Computed values

Pt2NiPdSi4 (Pm) (1 + 1 superlattice) was studied in PBE, where its avg. distance from Ni to its 10 NNs equals 2.595 Å and its avg. distance from Pd to its 10 NNs equals 2.643 Å.